DFT results

According to r2SCAN, Zr4CAs2N [P-3m1] has a reflectance at 450 nm of 44 %, a reflectance at 550 nm of 44 %, a reflectance at 633 nm of 48 % and a reflectance at 650 nm of 48 %. According to r2SCAN, Nb2O3 [C2/c] has a reflectance at 450 nm of 37 %, a reflectance at 550 nm of 37 %, a reflectance at 633 nm of 36 % and a reflectance at 650 nm of 35 %. At the r2SCAN level, AuAgPt [C2/m] shows a reflectance at 450 nm of 55 %, a reflectance at 550 nm of 59 %, a reflectance at 633 nm of 61 % and a reflectance at 650 nm of 62 %. According to r2SCAN, Rh4CaSr2As3 [P-4m2] has a reflectance at 450 nm of 41 %, a reflectance at 550 nm of 47 %, a reflectance at 633 nm of 46 % and a reflectance at 650 nm of 45 %. At the r2SCAN level, TiPd6Al5 [Immm] shows a reflectance at 450 nm of 48 %, a reflectance at 550 nm of 58 %, a reflectance at 633 nm of 64 % and a reflectance at 650 nm of 65 %. According to r2SCAN, ZnRhMg2Sr [P4/mmm] has a reflectance at 450 nm of 39 %, a reflectance at 550 nm of 42 %, a reflectance at 633 nm of 39 % and a reflectance at 650 nm of 39 %. According to r2SCAN, AgPtMg2 [Pmmm] has a reflectance at 450 nm of 66 %, a reflectance at 550 nm of 70 %, a reflectance at 633 nm of 77 % and a reflectance at 650 nm of 78 %. At the r2SCAN level, SnTaTi [I4/mmm] shows a reflectance at 450 nm of 43 %, a reflectance at 550 nm of 46 %, a reflectance at 633 nm of 50 % and a reflectance at 650 nm of 51 %. At the r2SCAN level, Ni4Hf3Ge4 [Immm] shows a reflectance at 450 nm of 47 %, a reflectance at 550 nm of 48 %, a reflectance at 633 nm of 49 % and a reflectance at 650 nm of 49 %. According to r2SCAN, VNb2B6 [P6/mmm] has a reflectance at 450 nm of 52 %, a reflectance at 550 nm of 64 %, a reflectance at 633 nm of 70 % and a reflectance at 650 nm of 71 %. At the r2SCAN level, Co8Nb [I4/mmm] shows a reflectance at 450 nm of 61 %, a reflectance at 550 nm of 61 %, a reflectance at 633 nm of 60 % and a reflectance at 650 nm of 60 %. According to r2SCAN, Ta4Nb3Mo4 [C2/m] has a reflectance at 450 nm of 56 %, a reflectance at 550 nm of 59 %, a reflectance at 633 nm of 60 % and a reflectance at 650 nm of 60 %. According to r2SCAN, In6PtSr2 [P-3m1] has a reflectance at 450 nm of 54 %, a reflectance at 550 nm of 62 %, a reflectance at 633 nm of 70 % and a reflectance at 650 nm of 70 %. At the r2SCAN+rVV10 level, NiZnTe [R3m] shows a reflectance at 450 nm of 30 %, a reflectance at 550 nm of 44 %, a reflectance at 633 nm of 49 % and a reflectance at 650 nm of 50 %. At the r2SCAN level, SnCu2La [P63/mmc] shows a reflectance at 450 nm of 49 %, a reflectance at 550 nm of 51 %, a reflectance at 633 nm of 50 % and a reflectance at 650 nm of 50 %. At the r2SCAN+rVV10 level, Pd2Ba3Sb3 [Cmcm] shows a reflectance at 450 nm of 35 %, a reflectance at 550 nm of 40 %, a reflectance at 633 nm of 40 % and a reflectance at 650 nm of 41 %. At the r2SCAN level, Zn2PdRh [P4/mmm] shows a reflectance at 450 nm of 52 %, a reflectance at 550 nm of 53 %, a reflectance at 633 nm of 59 % and a reflectance at 650 nm of 60 %. According to r2SCAN, Ba3Mg2 [P-3m1] has a reflectance at 450 nm of 46 %, a reflectance at 550 nm of 47 %, a reflectance at 633 nm of 41 % and a reflectance at 650 nm of 42 %. At the r2SCAN level, In2Pt4LaCa [P-6m2] shows a reflectance at 450 nm of 47 %, a reflectance at 550 nm of 49 %, a reflectance at 633 nm of 55 % and a reflectance at 650 nm of 57 %. At the r2SCAN level, Ag2PtPd [P63/mmc] shows a reflectance at 450 nm of 52 %, a reflectance at 550 nm of 58 %, a reflectance at 633 nm of 63 % and a reflectance at 650 nm of 64 %. At the r2SCAN level, Ga2Ni3Nb [P4/mmm] shows a reflectance at 450 nm of 47 %, a reflectance at 550 nm of 44 %, a reflectance at 633 nm of 43 % and a reflectance at 650 nm of 45 %. According to r2SCAN+rVV10, SnAg2YCl8 [P2/m] has a reflectance at 450 nm of 11 %, a reflectance at 550 nm of 9 %, a reflectance at 633 nm of 8 % and a reflectance at 650 nm of 7 %. According to r2SCAN, AlPd2Sr2 [Fdd2] has a reflectance at 450 nm of 44 %, a reflectance at 550 nm of 59 %, a reflectance at 633 nm of 62 % and a reflectance at 650 nm of 62 %. According to r2SCAN, TlZr3S [Cmcm] has a reflectance at 450 nm of 48 %, a reflectance at 550 nm of 50 %, a reflectance at 633 nm of 52 % and a reflectance at 650 nm of 52 %.